First-principles data

Q: What does hybrid DFT (HSE06) give for a Zr-for-Hf substitution (site 2 of 4) in In2TiHf9 in #123 (substituted fraction x = 1/18)?
A: The N(E) within ~0.4 eV of E_F is 0.804 states/eV per atom.

Q: What does r²SCAN+SOC give for a Se-for-P substitution (site 3 of 3) in Ni4La2GeP3 in #35 (substituted fraction x = 1/9)?
A: The N(E) within ~0.4 eV of E_F is 0.557 states/eV per atom.